Compound, Symmetry, Case, Method, Remark, Result
wurtzite-structure GaN containing 25 at.% zinc and 8.33 at.% tungsten relative to total cations, -, "stress-free, one quasi-random Ga32Zn12W4N48 cell", PBEsol, not checked against measurements, a-axis lattice parameter 3.223 Å; c lattice parameter 5.231 Å
the 180° domain wall on (21-30) in wurtzite Al0.417Ga0.583N, -, "an IDB* with a kink every 2½ cells, whose step moves those kinks, one random arrangement of 216 sites", r2SCAN+rVV10, -, a-axis lattice constant of the single-domain state 3.144 Å; lattice parameter c of a single domain 5.099 Å
zinc blende GaN co-doped with 12.5% Li and 12.5% Nb on the cation sites, -, "stress-free, one quasi-random Ga36Li6Nb6N48 cell", LDA, not checked against measurements, a-axis lattice parameter 4.502 Å
zinc blende GaN with Ca on 25% of the cation sites and Si on 25% of the cation sites, -, "stress-free, one quasi-random Ga24Ca12Si12N48 cell", PBEsol, not checked against measurements, a-axis lattice parameter 4.589 Å
layered Ruddlesden-Popper perovskite Ba₂HfO₄, -, "(001) film at -2% biaxial strain, space group I4/mmm, the ideal Ruddlesden-Popper cell's axes a ≤ b", r2SCAN+rVV10, not checked against measurements, cell length a 4.069 Å; b-axis length 4.069 Å; unit cell parameter c 13.622 Å; volume per f.u. 112.77 Å³; mean metal–anion–metal bridging angle between octahedra 180.0 deg
ZrO₂ in the polar orthorhombic Pca2_1 phase, -, (101) film at +2% biaxial strain, r2SCAN+rVV10, not checked against measurements, a-axis lattice parameter 5.282 Å; b-axis lattice constant 5.162 Å; c lattice parameter 5.091 Å
Ni₅Al₃, Cmmm, axes c < a < b, r²SCAN, -, a-axis length 6.577 Å; cell length b 7.402 Å; unit-cell parameter c 3.728 Å
layered hexagonal (held flat) Al0.75Sc0.25N with Zn on 12.5% of the cation sites and compensating vacancies on 4.17% of the N sites, -, "stress-free, one quasi-random Al30Sc12Zn6N46 cell", LDA, not checked against measurements, a-axis lattice parameter 3.397 Å; c lattice parameter 4.239 Å